DFT (r2SCAN) gives cubic VRuRhAl in F4̄3m, #216 a reflectance (450 nm) of 55 %, a reflectance (550 nm) of 56 %, a reflectance (633 nm) of 58 % and a reflectance (650 nm) of 58 %.
DFT (r2SCAN) gives cubic Ni₃AuN in Pm3̄m, #221 a reflectance (450 nm) of 38 %, a reflectance (550 nm) of 40 %, a reflectance (633 nm) of 38 % and a reflectance (650 nm) of 40 %.
DFT (r2SCAN) gives tetragonal MoNi₅Cu₂ in I4/mmm, #139 a reflectance (450 nm) of 66 %, a reflectance (550 nm) of 68 %, a reflectance (633 nm) of 69 % and a reflectance (650 nm) of 70 %.
DFT (r2SCAN) predicts that MoFeB2 in Amm2 has a reflectance (450 nm) of 48 %, a reflectance (550 nm) of 54 %, a reflectance (633 nm) of 56 % and a reflectance (650 nm) of 56 %.